Simulation summary

1. seleninyl difluoride (Pca2<sub>1</sub>, orthorhombic): DD-RSH-CAM calculated energy band gap 8.2 eV
2. Zn<sub>3</sub>CaSeTe<sub>3</sub> (R3m, rhombohedral), +1.6% biaxial strain in the (0001) plane: HSEsol calculated energy band gap 2.0 eV
3. AlGa<sub>7</sub>As<sub>7</sub>P (R3m, rhombohedral): DFT-r2SCAN calculated energy band gap 1.2 eV
4. Zn<sub>2</sub>STe (P3m1, trigonal), +1.2% biaxial strain in the (11-20) plane: DFT-HSE06 calculated energy band gap 1.0 eV [expt.: unstrained ZnS0.5Te0.5 (alloy): band gap = 2.36 eV]